First-principles data

solid Al(iPr-guan)2Cl, molecular crystal, space group P21/c, 4 formula units per primitive cell by r²SCAN+rVV10//rev-vdW-DF2 (remark: the same calculation in rev-vdW-DF2 missed its lab check on differences between like compounds) => static-lattice sublimation energy 150.6 kJ/mol, ΔH_sub(298 K) estimated as ΔE_static − 2RT 145.7 kJ/mol